Relaxed structures from a DFT study of interstitial O at the perfect basal screw dislocation in AlN (P63mc)

They can include metastable forms and reference structures, such as a clean host or a free molecule. Learned potentials proposed many of the starting structures, and made any amorphous part.

The defect in the dipole's cell (Al288N288O), relaxed in r2SCAN:
577
Lattice="16.2484 -14.9327 1.5532 16.1962 14.9327 -1.5536 0 0 12.4276" pbc="T T T"
N 22.73 7.191 -0.719
Al 10.133 7.751 -0.582
Al 20.933 7.77 -0.511
N 20.937 9.668 -0.477
N 20.939 4.727 -0.407
Al 11.943 5.278 -0.379
N 11.93 7.172 -0.43
N 17.327 7.182 -0.379
Al 15.531 7.768 -0.363
N 15.532 9.663 -0.363
Al 11.931 10.241 -0.44
Al 17.326 10.254 -0.365
N 15.54 4.69 -0.28
Al 17.33 5.287 -0.301
N 17.321 12.15 -0.296
Al 15.527 12.738 -0.268
N 11.927 2.19 -0.156
N 17.316 2.197 -0.117
Al 15.53 2.792 -0.126
N 15.561 -0.296 0.134
Al 17.347 0.3 0.122
Al 29.054 2.79 0.148
Al 11.959 0.29 0.163
N 3.771 2.198 0.181
N 25.496 2.188 0.196
N 17.353 -2.784 0.319
Al 15.561 -2.193 0.28
N 10.199 -0.306 0.349
N 20.98 -0.301 0.273
N 11.966 -2.791 0.356
Al 20.962 -2.207 0.447
Al 23.798 2.88 0.441
Al 10.177 -2.191 0.493
Al 7.442 2.787 0.523
Al 25.479 5.308 0.531
N 10.168 -5.253 0.6
Al 22.761 0.229 0.623
N 7.439 4.681 0.594
Al 22.76 -4.69 0.676
N 22.751 -2.794 0.695
N 23.689 4.701 0.823
Al 23.647 7.766 0.817
Al 6.535 -4.671 0.903
N 6.522 -2.773 0.944
N 26.387 -5.287 0.955
Al 9.225 5.265 0.964
N 9.216 7.163 0.958
Al 26.387 -2.202 1.082
Al 20.027 5.282 1.149
N 20.025 7.18 1.065
Al 12.836 7.761 1.129
N 12.838 9.655 1.119
Al 20.026 10.251 1.095
N 28.179 -2.797 1.205
Al 4.731 -2.2 1.159
N 26.393 -0.306 1.225
N 9.177 2.186 1.242
N 12.848 4.684 1.2
N 14.631 7.176 1.192
Al 18.23 7.769 1.164
N 18.231 9.664 1.177
Al 14.63 10.249 1.192
Al 6.479 0.323 1.296
N 18.235 4.694 1.259
Al 14.638 5.28 1.258
N 14.629 12.144 1.27
Al 18.225 12.738 1.264
N 4.718 -0.303 1.365
N 31.773 -0.296 1.427
Al 28.163 0.288 1.394
N 14.626 2.195 1.444
N 20.012 2.192 1.355
Al 12.839 2.79 1.382
Al 18.226 2.792 1.402
Al 1.115 0.299 1.452
O 22.779 1.916 1.556
N 14.647 -12.738 1.653
Al 18.239 -12.137 1.691
N 12.874 -0.3 1.732
N 18.248 -0.302 1.708
Al 14.653 0.295 1.667
N 28.139 2.191 1.689
N 18.255 -10.238 1.838
Al 14.663 -9.653 1.836
N 14.661 -2.787 1.847
Al 20.031 0.295 1.753
Al 4.681 2.805 1.778
Al 26.351 2.788 1.828
N 12.87 -10.245 1.881
Al 20.046 -9.644 1.935
N 14.658 -7.757 1.909
Al 18.251 -7.168 1.94
N 18.253 -5.275 1.939
Al 14.661 -4.681 1.919
Al 12.869 -2.195 1.884
Al 18.254 -2.201 1.868
Al 9.222 0.273 1.895
N 6.434 2.174 1.94
N 20.047 -7.752 2.035
Al 12.866 -7.164 1.969
N 12.867 -5.272 1.988
Al 20.05 -4.698 2.026
N 20.038 -2.808 1.985
N 26.371 4.682 2.047
N 9.253 -7.738 2.125
N 9.238 -2.774 2.09
Al 6.504 5.266 2.138
Al 9.25 -4.673 2.17
N 23.72 -0.41 2.221
Al 23.669 -7.18 2.263
N 23.677 -5.278 2.255
Al 23.689 -2.27 2.284
N 7.456 -5.265 2.429
Al 22.743 5.241 2.435
N 22.735 7.148 2.39
Al 25.481 -4.71 2.5
Al 7.455 -2.187 2.486
Al 10.134 7.747 2.529
N 25.481 -2.823 2.598
N 10.156 4.679 2.564
Al 20.94 7.761 2.594
N 20.942 9.659 2.628
N 3.82 -2.786 2.712
N 7.501 -0.295 2.702
N 20.945 4.673 2.705
Al 11.944 5.276 2.728
N 11.932 7.17 2.677
N 17.326 7.179 2.726
Al 15.531 7.766 2.743
N 15.533 9.661 2.744
Al 11.934 10.236 2.668
Al 17.327 10.253 2.74
Al 29.083 -2.202 2.784
Al 25.427 0.253 2.796
Al 10.152 2.793 2.784
N 15.537 4.688 2.826
Al 17.328 5.283 2.803
N 17.322 12.148 2.81
Al 15.529 12.737 2.838
N 29.084 -0.304 2.929
N 11.927 2.19 2.95
Al 20.803 2.79 2.926
N 2.023 -0.297 2.979
Al 3.805 0.308 2.967
Al 30.866 0.293 2.998
N 22.488 1.952 3.013
N 17.314 2.196 2.989
Al 15.527 2.79 2.978
N 17.339 -12.736 3.22
Al 15.551 -12.144 3.224
N 15.556 -0.297 3.241
Al 17.34 0.297 3.231
Al 11.959 0.289 3.269
N 3.772 2.198 3.288
Al 29.056 2.788 3.252
N 15.561 -10.246 3.375
Al 17.353 -9.65 3.399
N 17.351 -2.788 3.428
Al 15.559 -2.195 3.387
N 20.906 -0.377 3.384
N 25.382 2.174 3.373
N 20.955 -10.23 3.488
Al 11.968 -9.653 3.462
N 11.956 -7.755 3.525
N 17.351 -7.756 3.484
Al 15.558 -7.166 3.466
N 15.559 -5.272 3.474
Al 11.963 -4.684 3.548
Al 17.354 -4.683 3.485
N 11.964 -2.793 3.463
N 10.199 -0.306 3.455
Al 20.956 -7.173 3.61
N 20.959 -5.276 3.605
Al 20.931 -2.254 3.558
Al 10.177 -2.191 3.6
Al 7.442 2.787 3.631
Al 25.451 5.272 3.647
Al 10.163 -7.159 3.672
N 10.165 -5.264 3.707
Al 22.691 0.123 3.661
N 7.439 4.681 3.701
N 22.752 -7.767 3.791
Al 22.756 -4.703 3.795
N 22.737 -2.808 3.818
Al 23.645 7.763 3.922
Al 6.536 -4.67 4.008
N 6.522 -2.773 4.05
N 23.663 4.659 3.983
N 26.389 -5.293 4.069
Al 23.699 2.771 4.136
Al 9.226 5.264 4.073
N 9.216 7.161 4.067
Al 26.394 -2.214 4.189
N 20.024 7.181 4.164
Al 12.836 7.761 4.237
N 12.839 9.653 4.228
Al 20.027 10.251 4.199
N 28.184 -2.803 4.313
Al 4.731 -2.2 4.265
N 26.406 -0.322 4.331
N 9.177 2.186 4.348
N 12.847 4.685 4.308
Al 20.021 5.291 4.259
N 14.632 7.176 4.298
Al 18.227 7.769 4.268
N 18.231 9.664 4.283
Al 14.631 10.248 4.299
Al 6.48 0.324 4.402
N 18.228 4.696 4.366
Al 14.637 5.28 4.364
N 14.631 12.144 4.377
Al 18.225 12.737 4.37
N 4.719 -0.303 4.471
N 31.775 -0.298 4.533
Al 28.172 0.28 4.497
N 19.939 2.181 4.509
Al 12.838 2.791 4.489
Al 18.18 2.797 4.535
Al 1.117 0.299 4.558
N 14.624 2.195 4.552
N 14.648 -12.74 4.759
Al 18.24 -12.137 4.798
N 12.873 -0.301 4.839
N 18.229 -0.306 4.824
Al 14.652 0.295 4.775
N 28.148 2.185 4.791
N 18.255 -10.238 4.945
Al 14.663 -9.653 4.942
Al 20.007 0.289 4.864
Al 4.681 2.805 4.885
Al 26.379 2.792 4.929
N 12.87 -10.248 4.989
Al 20.047 -9.643 5.043
N 14.657 -7.757 5.016
Al 18.252 -7.166 5.049
N 18.253 -5.272 5.049
Al 14.661 -4.682 5.026
N 14.66 -2.787 4.956
Al 12.868 -2.195 4.99
Al 18.246 -2.201 4.982
Al 9.222 0.274 5.002
N 6.434 2.174 5.047
N 20.047 -7.751 5.146
Al 12.864 -7.165 5.073
N 12.867 -5.273 5.094
Al 20.049 -4.693 5.148
N 20.034 -2.801 5.12
N 9.243 -7.76 5.234
N 9.238 -2.774 5.195
N 26.378 4.684 5.155
Al 6.505 5.266 5.245
Al 9.249 -4.672 5.274
N 23.714 -0.347 5.269
Al 23.671 -7.181 5.375
N 23.678 -5.281 5.367
Al 23.683 -2.234 5.391
N 7.456 -5.268 5.531
N 22.729 7.177 5.497
Al 25.477 -4.703 5.608
Al 7.455 -2.186 5.592
Al 22.723 5.279 5.552
Al 10.133 7.752 5.637
N 25.472 -2.808 5.704
N 22.646 2.167 5.742
N 10.156 4.678 5.671
Al 20.933 7.769 5.701
N 20.939 9.666 5.734
N 3.82 -2.786 5.817
N 7.502 -0.294 5.808
N 20.931 4.706 5.809
Al 11.943 5.278 5.835
N 11.93 7.172 5.784
N 17.325 7.183 5.832
Al 11.932 10.239 5.775
Al 17.326 10.254 5.846
Al 29.086 -2.203 5.891
Al 25.446 0.265 5.886
Al 10.152 2.793 5.892
N 15.534 4.691 5.934
Al 17.324 5.289 5.913
Al 15.53 7.768 5.85
N 15.533 9.663 5.851
N 17.323 12.149 5.916
Al 15.529 12.738 5.945
N 29.09 -0.305 6.034
Al 20.896 2.802 5.979
N 2.024 -0.297 6.085
Al 3.805 0.309 6.074
Al 30.871 0.293 6.104
N 11.927 2.19 6.058
N 17.294 2.198 6.111
Al 15.515 2.793 6.093
N 17.341 -12.736 6.326
Al 15.554 -12.143 6.329
Al 17.334 0.301 6.346
N 15.552 -0.297 6.352
Al 11.959 0.29 6.377
N 3.772 2.198 6.394
Al 29.064 2.792 6.356
N 15.563 -10.245 6.48
Al 17.355 -9.648 6.506
N 17.348 -2.784 6.543
Al 15.557 -2.193 6.497
N 20.952 -0.298 6.475
N 25.397 2.195 6.459
N 20.956 -10.231 6.595
Al 11.97 -9.647 6.566
N 11.956 -7.751 6.631
N 17.352 -7.753 6.593
Al 15.559 -7.164 6.572
N 15.56 -5.27 6.581
Al 17.354 -4.679 6.595
N 11.965 -2.792 6.569
N 10.199 -0.305 6.562
Al 20.96 -7.169 6.72
N 20.966 -5.272 6.716
Al 11.963 -4.683 6.653
Al 10.177 -2.189 6.705
Al 20.961 -2.198 6.666
Al 22.71 0.346 6.673
Al 7.442 2.787 6.738
Al 25.459 5.3 6.749
Al 10.161 -7.157 6.772
N 10.165 -5.262 6.809
N 7.44 4.681 6.808
N 22.752 -7.769 6.9
Al 22.761 -4.684 6.902
N 22.748 -2.787 6.921
Al 23.648 7.782 7.026
Al 6.535 -4.669 7.112
Al 23.658 2.837 7.112
N 23.672 4.723 7.079
N 26.387 -5.285 7.176
N 6.522 -2.772 7.154
Al 9.225 5.266 7.179
N 9.216 7.163 7.173
Al 26.393 -2.204 7.293
N 20.02 7.191 7.272
Al 12.835 7.763 7.344
N 12.838 9.656 7.334
Al 20.024 10.256 7.307
N 28.183 -2.8 7.419
Al 4.731 -2.199 7.371
N 26.412 -0.309 7.424
N 12.846 4.686 7.415
Al 20.015 5.297 7.364
N 14.631 7.178 7.406
Al 18.225 7.774 7.376
N 18.229 9.668 7.391
Al 14.63 10.25 7.406
Al 6.48 0.324 7.51
N 9.177 2.185 7.456
N 18.226 4.702 7.472
Al 14.636 5.283 7.473
N 14.63 12.146 7.484
Al 18.224 12.739 7.477
N 4.718 -0.303 7.578
N 31.777 -0.297 7.64
Al 28.177 0.288 7.599
N 19.978 2.207 7.578
Al 12.834 2.792 7.599
Al 18.205 2.802 7.63
Al 1.118 0.3 7.665
N 14.619 2.196 7.664
N 14.653 -12.739 7.864
Al 18.241 -12.136 7.904
N 12.872 -0.3 7.948
N 18.253 -0.292 7.927
Al 14.65 0.297 7.885
N 28.154 2.193 7.89
Al 14.667 -9.65 8.047
Al 20.035 0.322 7.971
Al 4.681 2.805 7.992
Al 26.383 2.812 8.014
N 12.875 -10.244 8.091
N 18.257 -10.238 8.051
Al 20.048 -9.642 8.15
N 14.659 -7.754 8.122
Al 14.661 -4.679 8.133
N 14.66 -2.785 8.064
Al 12.868 -2.194 8.098
Al 18.258 -2.19 8.087
Al 9.222 0.273 8.109
Al 12.866 -7.16 8.178
Al 18.256 -7.16 8.155
N 12.867 -5.269 8.2
N 18.261 -5.264 8.156
N 20.051 -2.772 8.22
N 6.434 2.173 8.154
N 9.249 -7.738 8.339
N 20.048 -7.75 8.252
Al 20.058 -4.672 8.252
N 9.24 -2.769 8.301
N 26.388 4.702 8.25
Al 9.252 -4.667 8.379
N 23.716 -0.286 8.369
Al 6.504 5.266 8.351
Al 23.671 -7.176 8.481
N 23.679 -5.276 8.472
Al 23.68 -2.175 8.489
N 7.458 -5.253 8.637
Al 22.726 5.324 8.637
N 22.725 7.212 8.598
Al 25.472 -4.687 8.712
Al 7.455 -2.187 8.699
N 22.666 2.212 8.685
Al 10.132 7.756 8.741
N 25.467 -2.79 8.806
N 10.156 4.678 8.778
Al 20.928 7.781 8.808
N 20.935 9.675 8.842
N 3.819 -2.782 8.924
N 7.501 -0.295 8.915
N 20.938 4.73 8.914
Al 11.942 5.279 8.943
N 11.929 7.174 8.891
N 17.325 7.185 8.94
Al 11.931 10.243 8.881
Al 29.085 -2.199 8.996
Al 25.45 0.29 8.974
Al 10.151 2.793 8.999
N 15.536 4.692 9.041
Al 17.325 5.29 9.019
Al 15.53 7.77 8.958
N 15.532 9.664 8.958
Al 17.325 10.256 8.954
N 17.321 12.152 9.024
N 29.091 -0.301 9.138
Al 20.923 2.826 9.056
Al 15.527 12.739 9.053
N 2.022 -0.296 9.193
Al 3.805 0.308 9.181
Al 30.872 0.295 9.21
N 11.925 2.191 9.166
N 17.308 2.202 9.209
Al 15.525 2.794 9.197
N 17.343 -12.736 9.432
Al 15.557 -12.141 9.434
Al 17.348 0.305 9.449
N 15.561 -0.294 9.457
Al 11.958 0.29 9.485
N 3.771 2.198 9.502
N 25.425 2.214 9.542
Al 29.071 2.796 9.457
N 15.565 -10.243 9.586
Al 17.356 -9.646 9.611
N 17.354 -2.78 9.644
Al 15.562 -2.191 9.602
N 20.978 -0.27 9.585
N 20.956 -10.231 9.702
Al 11.979 -9.639 9.668
N 17.354 -7.751 9.697
N 11.961 -7.743 9.736
Al 15.561 -7.162 9.678
N 15.563 -5.268 9.687
Al 17.357 -4.675 9.699
N 11.966 -2.789 9.677
N 10.199 -0.305 9.67
Al 20.961 -7.164 9.824
N 20.971 -5.266 9.817
Al 11.966 -4.678 9.76
Al 10.177 -2.189 9.813
Al 20.976 -2.173 9.772
Al 22.729 0.425 9.813
Al 7.441 2.787 9.845
Al 25.479 5.329 9.842
Al 10.169 -7.142 9.875
N 10.168 -5.251 9.915
N 7.439 4.681 9.914
N 22.752 -7.769 10.004
Al 22.765 -4.67 10.003
N 22.759 -2.77 10.022
Al 23.687 2.914 10.032
N 23.698 4.785 10.139
Al 23.65 7.78 10.135
Al 6.535 -4.668 10.221
N 26.386 -5.28 10.278
N 6.522 -2.77 10.262
Al 9.225 5.265 10.285
N 9.215 7.162 10.278
Al 26.391 -2.197 10.395
N 20.02 7.195 10.381
N 12.838 9.657 10.44
Al 20.024 10.255 10.416
N 28.181 -2.795 10.524
Al 4.73 -2.2 10.478
N 26.41 -0.301 10.522
N 12.848 4.686 10.522
Al 20.017 5.301 10.47
N 14.631 7.178 10.513
Al 12.835 7.764 10.451
Al 18.225 7.774 10.484
N 18.228 9.669 10.498
Al 14.63 10.251 10.513
Al 6.479 0.323 10.617
N 9.176 2.185 10.564
N 18.229 4.703 10.578
Al 14.638 5.282 10.58
N 14.627 12.147 10.591
Al 18.224 12.739 10.585
N 4.718 -0.303 10.685
N 31.773 -0.295 10.749
Al 28.179 0.29 10.703
N 19.985 2.206 10.666
Al 12.838 2.791 10.705
Al 18.217 2.803 10.731
Al 1.115 0.3 10.773
N 14.625 2.197 10.769
N 14.657 -12.737 10.968
Al 18.24 -12.136 11.012
N 18.263 -0.293 11.032
Al 14.654 0.297 10.989
N 28.169 2.193 10.99
N 12.875 -0.299 11.054
Al 20.047 0.324 11.077
Al 4.68 2.805 11.099
Al 26.405 2.812 11.095
N 12.877 -10.24 11.196
N 18.255 -10.238 11.158
Al 14.668 -9.649 11.154
N 14.66 -7.753 11.229
Al 14.662 -4.679 11.239
N 14.661 -2.785 11.169
Al 12.87 -2.193 11.204
Al 18.262 -2.191 11.19
Al 9.222 0.272 11.217
Al 20.047 -9.643 11.255
Al 12.868 -7.159 11.286
Al 18.255 -7.161 11.261
N 12.868 -5.268 11.307
N 18.261 -5.266 11.26
N 20.053 -2.778 11.313
N 6.433 2.173 11.261
N 20.048 -7.751 11.355
N 9.26 -7.716 11.442
Al 20.058 -4.676 11.351
N 9.24 -2.77 11.409
N 26.385 4.704 11.352
Al 9.252 -4.668 11.488
N 23.723 -0.285 11.532
N 22.705 2.332 11.514
Al 6.504 5.266 11.457
Al 23.671 -7.177 11.583
N 23.68 -5.277 11.573
Al 23.685 -2.182 11.597
N 7.458 -5.253 11.748
Al 22.729 5.295 11.727
Al 25.474 -4.688 11.818
Al 7.455 -2.188 11.807
N 25.471 -2.792 11.913
N 10.156 4.679 11.884
N 3.819 -2.782 12.033
N 7.501 -0.295 12.023
Al 29.08 -2.198 12.105
Al 25.466 0.28 12.082
Al 10.152 2.793 12.105
Al 20.979 2.819 12.115
N 2.022 -0.296 12.3
N 29.08 -0.299 12.25
Al 3.804 0.308 12.289
Al 30.864 0.295 12.32
N 17.34 -12.735 12.54
Al 15.552 -12.142 12.545
N 15.562 -10.244 12.695
Al 17.354 -9.649 12.718
N 20.955 -10.231 12.808
Al 11.979 -9.64 12.777
N 17.352 -7.754 12.802
N 11.962 -7.745 12.845
Al 15.559 -7.164 12.786
N 15.561 -5.27 12.794
Al 17.356 -4.68 12.804
Al 20.959 -7.172 12.928
N 20.966 -5.277 12.919
Al 11.966 -4.68 12.869
Al 10.17 -7.144 12.988
N 22.753 -7.769 13.11
